C on Si's site near the interface of nitrided SiO2 on the polar faces of 4H-SiC, 2.7 Å into the amorphous SiO2 from interface 2, the C face, (000-1), of 4H-SiC against nitrided SiO2, at a site bonded to 4 O
functional: DFT-HSE06
remark: one site in one model; shallow levels aren't counted
charge state stable throughout the bandgap of 4H-SiC: 0.00 e